{"formula": "In₀.₃₇₅Ga₀.₆₂₅As₀.₄₃₇₅Sb₀.₅₆₂₅/In₀.₁₂₅Al₀.₈₇₅As₀.₁₈₇₅Sb₀.₈₁₂₅ heterojunction (substrate: InAs(001))", "xc": "HSE06+SOC", "CBO (second layer − the first layer) [eV]": 0.908, "VBO (first layer − the second layer) [eV]": 0.250, "computed bandgap of the first layer [eV]": 0.323, "computed bandgap of the second layer [eV]": 1.48}
{"formula": "Si/Ge₁₋ₓSnₓ (x = 0.125) heterojunction (substrate: Si₀.₂₅Ge₀.₇₅(001))", "xc": "HSE06+SOC", "CBO (second layer − the first layer) [eV]": 0.622, "VBO (first layer − the second layer) [eV]": -0.937, "computed bandgap of the first layer [eV]": 0.627, "computed bandgap of the second layer [eV]": 0.313}
{"formula": "AlP₁₋ₓSbₓ (x = 0.625)/InP heterojunction (substrate: InP(001))", "xc": "HSE06+SOC", "CBO (second layer − the first layer) [eV]": -0.485, "VBO (first layer − the second layer) [eV]": 0.486, "computed bandgap of the first layer [eV]": 1.38, "computed bandgap of the second layer [eV]": 1.38}
{"formula": "Al0.4375Ga0.5625N/Al0.6875Ga0.3125N on AlN(10−10)", "xc": "HSE06+SOC", "CBO (second layer − the first layer) [eV]": 0.292, "computed bandgap of the first layer [eV]": 4.33, "computed bandgap of the second layer [eV]": 4.86}
{"formula": "GaAs0.875Sb0.125/In0.5Al0.5P on GaAs(001)", "xc": "HSE06+SOC", "CBO (second layer − the first layer) [eV]": 0.172, "VBO (first layer − the second layer) [eV]": 0.971, "computed bandgap of the first layer [eV]": 1.06, "computed bandgap of the second layer [eV]": 2.20}
{"formula": "Si₁₋ₓGeₓ (x = 0.75)/Si₁₋ₓGeₓ (x = 0.25) heterojunction (substrate: Si₀.₇₅Ge₀.₂₅(001))", "xc": "HSE06+SOC", "CBO (second layer − the first layer) [eV]": -0.227, "VBO (first layer − the second layer) [eV]": 0.519, "computed bandgap of the first layer [eV]": 0.728, "computed bandgap of the second layer [eV]": 1.02}
{"formula": "In₀.₈₇₅Ga₀.₁₂₅As₀.₇₅P₀.₂₅/In₀.₃₁₂₅Al₀.₆₈₇₅As₀.₉₃₇₅P₀.₀₆₂₅ heterojunction (substrate: In₀.₂₅Al₀.₇₅As(001))", "xc": "HSE06+SOC", "CBO (second layer − the first layer) [eV]": 0.888, "VBO (first layer − the second layer) [eV]": 0.417, "computed bandgap of the first layer [eV]": 0.622, "computed bandgap of the second layer [eV]": 1.93}
{"formula": "Al0.0625Ga0.9375As0.5Sb0.5/In0.5625Al0.1875Ga0.25As on InP(001)", "xc": "HSE06+SOC", "CBO (second layer − the first layer) [eV]": -0.388, "VBO (first layer − the second layer) [eV]": 0.445, "computed bandgap of the first layer [eV]": 0.824, "computed bandgap of the second layer [eV]": 0.882}
{"formula": "In0.8125Ga0.1875As0.5625P0.4375/In0.3125Al0.6875As on InP(001)", "xc": "HSE06+SOC", "CBO (second layer − the first layer) [eV]": 0.692, "VBO (first layer − the second layer) [eV]": 0.137, "computed bandgap of the first layer [eV]": 0.880, "computed bandgap of the second layer [eV]": 1.71}
{"formula": "InₓGa₁₋ₓSb (x = 0.25)/InₓAl₁₋ₓAs (x = 0.3125) heterojunction (substrate: GaAs₀.₂₅Sb₀.₇₅(001))", "xc": "HSE06+SOC", "CBO (second layer − the first layer) [eV]": 0.00838, "VBO (first layer − the second layer) [eV]": 0.996, "computed bandgap of the first layer [eV]": 0.460, "computed bandgap of the second layer [eV]": 1.46}
{"formula": "SrGeO₃/CaZrO₃ heterojunction (substrate: SrTiO₃(001))", "xc": "a dielectric-dependent hybrid+SOC", "remark": "this method failed a lab check: barrier for electrons", "CBO (second layer − the first layer) [eV]": 3.69}
{"formula": "InₓGa₁₋ₓAs (x = 0.3125)/InₓGa₁₋ₓAs (x = 0.125) heterojunction (substrate: In₀.₂₅Al₀.₇₅As(001))", "xc": "HSE06+SOC", "CBO (second layer − the first layer) [eV]": 0.124, "VBO (first layer − the second layer) [eV]": -0.0224, "computed bandgap of the first layer [eV]": 0.801, "computed bandgap of the second layer [eV]": 0.903}